Computed values

Formula	Space group	Case	Method	Remark	Result
Pd2Ge3(001)	#62	9.5 Å film	r2SCAN+SOC	doubtful: it includes the strain energy of another functional's geometry	surface energy σ 1.13 J m⁻²
Nb2Fe	#139	Fe_{Nb}^0, 27-atom cell, Nb-rich	DFT (PBEsol)	-	formation energy 0.19 eV
WIr2Co	#38	Va_{W}^0 (site 2 of 2), 32-atom cell, from the pure elements	SevenNet-0 (machine-learned potential)	-	formation energy 2.76 eV
AuCuSi	F-43m	(110) surface, 10.1 Å film	vdW-DF3-opt1	doubtful	near-Fermi-level density of states (DOS, window half-width ≈ 0.2 eV) 0.403 states/eV per atom
KHBr2(11-20)	#194	10.2 Å film	hybrid DFT (HSE06)	-	calculated band gap 5.56 eV
Ta2Mo3	R-3m	(0001) surface, 13.9 Å film	PET-OMat-S (machine-learned potential)	-	surface energy σ 3.19 J m⁻²
As2Te3	P-1	Br substituting for Te (6-fold site), 1 in 21	rVV10	-	lattice parameter a 4.173 angstrom; unit cell dimension b 4.179 angstrom; c lattice constant 10.11 angstrom; mean dopant–neighbour distance over the 6 closest atoms 3.181 angstrom; change in average atomic volume 0.286 %
Pt5Se2S2	#7	-	r2SCAN+SOC	doubtful: it includes the strain energy of another functional's geometry	E_form -0.37 eV per atom